Task: estimate the vdW-DF-C09 result for Au2SiS3 (Cc, monoclinic).
Answer: enthalpy of formation -0.3 eV atom⁻¹

Q: What does optB88-vdW give for TiSn2Se6 (C2/m, monoclinic)?
A: The enthalpy of formation is -0.5 eV atom⁻¹.

Q: What does r2SCAN+SOC give for Sc2Ru3Ga (Cmmm, orthorhombic)?
A: The enthalpy of formation is -0.5 eV atom⁻¹.

Q: What does PET-OMat-S (machine-learned potential) give for NbNi6Cd (P4/mmm)?
A: The enthalpy of formation is -0.1 eV atom⁻¹.

Q: What does DFT-r2SCAN give for Ir5Ru3 (P4/mmm, tetragonal)?
A: The enthalpy of formation is 0.0 eV atom⁻¹.

Q: What does DFT-PBEsol give for In2Ga4AsP3Sb2 (C2, monoclinic)?
A: The enthalpy of formation is -0.2 eV atom⁻¹.

Task: estimate the DFT-HSE06 result for Ir3Si (P4/mmm).
Answer: enthalpy of formation -0.2 eV atom⁻¹
Measurements on Ir3Si (I4/mcm) find a formation enthalpy of -36.7 kcal/mol (298 K).

Task: estimate the DFT (LDA) result for Mg6HgO7 (I4/mmm, tetragonal) (remark: doubtful: it includes the strain energy of another functional's geometry).
Answer: enthalpy of formation -2.7 eV atom⁻¹

Q: What does r2SCAN+D3(BJ)-ATM give for BaTiN2 (I-42d)?
A: The enthalpy of formation is -1.5 eV atom⁻¹.

Q: What does DFT-HSE06 give for SrScZn4 (Pmmm, orthorhombic)?
A: The enthalpy of formation is -0.2 eV atom⁻¹.

Task: estimate the SG4 result for HfPd5Zn (P4/mmm).
Answer: enthalpy of formation -0.6 eV atom⁻¹

Q: What does BEEF-vdW give for Mg2ScZn6 (P6/mmm, hexagonal)?
A: The enthalpy of formation is -0.2 eV atom⁻¹.